L12 VPt$_3$, Fe-on-Pt substitution, 1/24 substitution by DFT-PBEsol (remark: doubtful) → energy of substitution 0.04 eV
Al$_2$BAs$_3$ (No. 44), (0 1 0) face, 17.1-Å-thick slab by DFT-PBEsol → conduction band minimum below the vacuum level 4.20 eV
Au$_7$Cu$_2$ (No. 189), (10$\bar{1}$0) face, 6.7-Å-thick slab by DFT-r2SCAN → electronic density of states near the Fermi level (within about 0.2 eV) 0.272 states/eV per atom
Y$_3$PdZn$_3$Si$_2$ (No. 157), neutral Pd interstitial, 27-atom cell, μ$_i$ = μ$_i$(pure element) by DFT-HSE06 (remark: doubtful: it includes the strain energy of another functional's geometry) → defect formation energy 1.20 eV